With HSE06 ΔSCF on r2SCAN geometries, we obtain for the Al-vacancy pair (Al_{Si}–v_{O}) in zircon (ZrSiO4) (charge +1, atom: Zr with 7 O at 2.02 to 2.28 Å, 2.3 Å from the defect) (remark: such values missed their lab check, which had only other elements) a Zr 3d core-electron binding energy shift (ΔCEBE) relative to the pristine lattice of 0.53 eV. Calculations on the F-Zr pair (F_{O}–Zr_{Y}) in cubic Y2O3 in #206 (charge -2, on the Y site with 6 O at 2.25 to 2.33 Å, atom: Zr with 5 O at 2.09 to 2.86 Å, part of the defect) with r2SCAN ΔSCF (remark: such values missed their lab check, which had only other elements; the ground state's spin is unsure; less sure, as charge may have moved towards the hole) yield a Zr 3d core-level shift with respect to Zr_Y in the +1 charge state of -2.95 eV and a Zr 3d XPS shift due to final-state effects (referenced to zirconium substituting for yttrium in the +1 charge state) of -1.09 eV. With PBEsol ΔSCF on r2SCAN geometries, we obtain for the W-vacancy pair (W_{Hf}–v_{O}) in ordered Hf0.5Zr0.5O2 in #7 (polar orthorhombic phase, Hf and Zr in alternate (001) planes, charge -2, on the O site with 2 Zr at 2.04 to 2.16 Å and 1 Hf at 2.13 Å, atom: Zr with 6 O at 2.19 to 2.50 Å and 1 W at 2.70 Å, 1.8 Å from the defect) (remark: such values missed their lab check, which had only other elements; less sure, as charge may have moved towards the hole) a Zr 3d core-electron binding energy shift (ΔCEBE) relative to the pristine lattice of -2.04 eV.